r²SCAN predicts that a Ga atom (bonded to 4 O; 3.49 Å from the defect) at an O vacancy holding one H (charge -1; as H on metal; the missing O was bonded to 1 Ga and 2 Zn; nearest metals Ga at 1.8 Å, Zn at 2.1 Å, In at 2.5 Å, Zn at 3.0 Å and Zn at 3.4 Å) in amorphous InGaZnO4 (remark: such values missed their lab check; a learned potential made the glass; metals trap two of the electrons, and in HSE06 such forms are almost never as stable as charge +1; includes a lasting rearrangement of the glass; the sign means little, as η is near 1) has a C_Q(⁷¹Ga) of 13.7 MHz and a quadrupolar asymmetry parameter ηQ of 0.94.
r2SCAN+rVV10 gives CF2/a-SiO2 (4.1 F nm⁻²) (associative (non-dissociative) adsorption at 0.69 nm⁻²) (remark: one small patch, and a learned potential made the glass; the surface is metastable, as it has a lower form; at best metastable, as a reacted form is lower in r2SCAN+rVV10) a total Bader charge summed over the adsorbate atoms, net of nuclear charge of 0.01 e and an adsorption-induced vacuum level shift of -0.07 eV.